First-principles data

C8H5FO4 in P21/m, monoclinic / r2SCAN+rVV10 / mass density: 1.72 g cm⁻³
CrRhAl2 in Fm-3m / DFT (r2SCAN) / DOS(E_F): 0.32 per eV per atom
Np2Co2In in P4/mbm / DFT (r2SCAN) / mass density: 12.1 g cm⁻³
HfCrSb4 in Cm, monoclinic / DFT (r2SCAN) / EFG V_zz (Hf): 4.84 ×10²¹ V/m² / EFG asymmetry (Hf): 0.72 / magnitude of C_Q(Hf): 394 MHz / highest-frequency Hf NQR line: 79.8 MHz / EFG V_zz (Cr): -1.38 ×10²¹ V/m² / EFG asymmetry (Cr): 0.31